Formula, Space group, Functional, Result
Na2MnGe2Se6, "I4/mcm, tetragonal", r2SCAN+rVV10, mean onsite force constant of the sodium atoms 21 N/m; mean onsite force constant of the manganese atoms 98 N/m; mean onsite force constant of the germanium atoms 218 N/m; mean onsite force constant of the selenium atoms 112 N/m
YAlCO, "P63mc, hexagonal", r2SCAN meta-GGA, mean onsite force constant of the yttrium atoms 225 N/m; mean onsite force constant of the aluminum atoms 245 N/m; mean onsite force constant of the carbon atoms 204 N/m; mean onsite force constant of the oxygen atoms 202 N/m
ordered In0.25Al0.75N, "Cm, monoclinic", r2SCAN meta-GGA, mean onsite force constant of the indium atoms 324 N/m; mean onsite force constant of the aluminum atoms 310 N/m; mean onsite force constant of the nitrogen atoms 307 N/m
arsenopyrite-type RhP2, P21/c, r2SCAN meta-GGA, mean onsite force constant of the rhodium atoms 315 N/m; mean onsite force constant of the phosphorus atoms 235 N/m
C4H6CoO6, "P21/c, monoclinic", r2SCAN+U+rVV10, mean onsite force constant of the cobalt atoms 210 N/m; mean onsite force constant of the hydrogen atoms 230 N/m; mean onsite force constant of the carbon atoms 842 N/m; mean onsite force constant of the oxygen atoms 451 N/m
EuIrAgH6, "F-43m, cubic", r2SCAN meta-GGA, mean onsite force constant of the europium atoms 111 N/m; mean onsite force constant of the iridium atoms 493 N/m; mean onsite force constant of the silver atoms 19 N/m; mean onsite force constant of the hydrogen atoms 89 N/m
ordered Mg0.5Hg0.5Se, "P1, triclinic", r2SCAN+rVV10, mean onsite force constant of the magnesium atoms 86 N/m; mean onsite force constant of the mercury atoms 78 N/m; mean onsite force constant of the selenium atoms 106 N/m
Sr2CaAlO4F, Fmmm, r2SCAN meta-GGA, mean onsite force constant of the strontium atoms 134 N/m; mean onsite force constant of the calcium atoms 123 N/m; mean onsite force constant of the aluminum atoms 464 N/m; mean onsite force constant of the oxygen atoms 185 N/m; mean onsite force constant of the fluorine atoms 85 N/m
Mg3WN3, "Cmcm, orthorhombic", r2SCAN meta-GGA, mean onsite force constant of the magnesium atoms 147 N/m; mean onsite force constant of the tungsten atoms 338 N/m; mean onsite force constant of the nitrogen atoms 240 N/m
CaY2O4, "Cmcm, orthorhombic", r2SCAN meta-GGA, mean onsite force constant of the calcium atoms 114 N/m; mean onsite force constant of the yttrium atoms 251 N/m; mean onsite force constant of the oxygen atoms 145 N/m
BaAuGa, "P213, cubic", r2SCAN meta-GGA, mean onsite force constant of the barium atoms 46 N/m; mean onsite force constant of the gold atoms 100 N/m; mean onsite force constant of the gallium atoms 101 N/m
Ba3Sc2S6, "I4/mmm, tetragonal", r2SCAN+rVV10, mean onsite force constant of the barium atoms 62 N/m; mean onsite force constant of the scandium atoms 180 N/m; mean onsite force constant of the sulfur atoms 97 N/m